Task: estimate the HSE06-D3//r2SCAN+rVV10 result for HF on clean MgO(100) (coverage 0.71 per nm², reacted: split into F (on Mg) and H (on O), 1 F-H bond opened) (remark: not checked against measurements).
Answer: reactive adsorption energy from the gas (negative if exothermic) -1.10 eV

Q: What does LC-ωPBE-D3(BJ)/SMD//B3LYP-D4 give for the aqueous cleavage of the Si-O bond of Si(OH)2F-OSi(OH)3 (a cluster model of SiO2) by H3PO4 (3 further explicit waters, etchant at 1 mol/L, associative path) (remark: this method missed its lab check)?
A: The Gibbs energy barrier at 25 °C (largest rise from the reactants or any minimum reached first) is 55.7 kJ/mol and the log10 of the Eyring rate per bond in s⁻¹ (25 °C, 1 mol/L of etchant) is 3.0.

Q: What does r2SCAN-D4/SMD//B3LYP-D4 give for splitting of Si(OSiH₃)₂(OH)–CH₃ (a cluster mimicking low-k organosilica) at the Si–C bond by HF₂⁻ under aqueous conditions (3 extra explicit H2O, [etchant] = 1 M, associative pathway) (remark: this method missed its lab check)?
A: The Gibbs energy of the reactant complex relative to the separated reactants (25 °C) is 19.2 kJ/mol, the Gibbs energy of the first transition state relative to the separated reactants (Si-F forms and H transfer, 25 °C) is 81.7 kJ/mol, the Gibbs energy of the intermediate relative to the separated reactants (adduct, 25 °C) is 49.6 kJ/mol, the Gibbs energy of the second transition state relative to the separated reactants (Si-C breaks and H transfer, 25 °C) is 144.9 kJ/mol and the Gibbs energy of the product complex relative to the separated reactants (25 °C) is -83.4 kJ/mol.

Q: What does r²SCAN give for argon at an interstitial site in monoclinic ZrO₂ (lowest-energy state along the hop path) (remark: not checked against measurements)?
A: The lowest principal value of the elastic dipole (positive if it expands the crystal) (charge 0) is 11.9 eV, the middle principal value of the elastic dipole (positive if it expands the crystal) (charge 0) is 15.3 eV and the highest principal value of the elastic dipole (positive if it expands the crystal) (charge 0) is 16.9 eV.

Task: estimate the PBEsol ΔSCF on HSE06 geometries result for a Hf atom (bonded to 6 O at 2.02 to 2.25 Å; 0.6 Å into the amorphous HfO2 from the interface) in a stack of a-HfO₂/a-In₂O₃ stack (remark: atoms' shifts narrowly missed their lab check; one small model of the interface; the frozen core made Hf's shifts 21% too large in test molecules).
Answer: core-level Hf 4f binding-energy shift (relative to the mean line inside the amorphous HfO2) -0.09 eV, initial-state part of the Hf 4f shift (relative to the mean line inside the amorphous HfO2) -0.04 eV and final-state (screening) part of the Hf 4f shift (relative to the mean line inside the amorphous HfO2) -0.05 eV

Q: What does transition-state theory on ωB97M-V//r2SCAN+rVV10 give for the reaction BuSH → SBu* + H* (by S-H scission, opening one of the surface's Si-N bonds; BuSH = butanethiol) on amorphous Si₃N₄ with 4.3×10¹⁴ cm⁻² NH₂ and 4.3×10¹⁴ cm⁻² NH (A = 1.16 nm², P = 10 Pa) (remark: r2SCAN+rVV10 missed its lab check on sticking probabilities; its edge-sharing tetrahedra may be unusually reactive; one patch of a glass that a learned potential made; the product can fall back, so it assumes a further step that takes 1 s; the slab has a lower form; with estimated vibrations)?
A: The log10 of the net rate per site in s⁻¹, ignoring competing reactions (150 °C) is -6.8, the log10 of the net rate per site in s⁻¹, ignoring competing reactions (250 °C) is -8.3, the log10 of the net rate per site in s⁻¹, ignoring competing reactions (350 °C) is -9.2 and the log10 of the net rate per site in s⁻¹, ignoring competing reactions (450 °C) is -9.9.

Q: What does HSE06 on r2SCAN+rVV10 geometries give for a free-standing (010) film of 6 cation layers cut from polar orthorhombic (Pca21) HfO2 (polar axis c, at +1.5% biaxial strain, bare) (remark: this method missed its lab check; it may have no barrier to the lower form; only metastable; the k-mesh can miss a band edge)?
A: The ionisation energy (from the bulk band edge, mean of both faces) is 8.71 eV.

Task: estimate the r2SCAN+rVV10//rev-vdW-DF2 result for an adlayer of SiF on Si-terminated CoSi2(111) (1.12 nm² cell) (remark: not checked against measurements; the surface itself rearranges; at best metastable in rev-vdW-DF2).
Answer: mean formation energy per adsorbate (13.5 per nm², against HF(g), SiH4(g) and H2(g)) -1.23 eV

Task: estimate the PBE0-D3(BJ)//ωB97X-D3(BJ) result for the ionizing collision of an electron with a free MoO₂Br₂ molecule producing MoOBr₂ + O⁺ + 2e (remark: not checked against measurements).
Answer: thermochemical threshold energy at 0 K 19.66 eV

Q: What does ωB97M-V without VV10//ωB97X-D3(BJ) give for gaseous NF3 (name: nitrogen trifluoride)?
A: The dipole moment is 0.21 D and the mean static electronic polarizability is 2.77 Å³.

Task: estimate the LDA on r2SCAN+rVV10 geometries result for a parallel-plate capacitor of wurtzite-type Al₀.₆₇Sc₀.₃₃N(0001) with both W(110) plates grounded (bcc tungsten constrained to the film's in-plane cell, ordered alloy 6 cationic layers thick with minority cations along zigzag chains, one domain, sharp interfaces) (remark: the same calculation in HSE06 missed its lab check; the film is so thin that its interfaces distort its middle).
Answer: electron barrier (interface that the polarization points away from) 0.63 eV, electron barrier (interface that the polarization points toward) 1.18 eV, hole barrier (interface that the polarization points away from) 2.14 eV and hole barrier (interface that the polarization points toward) 1.59 eV

Task: estimate the ωB97M-V/SMD//B3LYP-D4 with no outer waters result for the [Fe(H₂O)₆]³⁺ complex in water (sextet state, octahedral geometry).
Answer: HOMO energy -12.939 eV, LUMO energy (may be a diffuse state) -2.692 eV, continuum solvation energy -1959.8 kJ/mol and dipole moment (about the center of mass) 3.85 D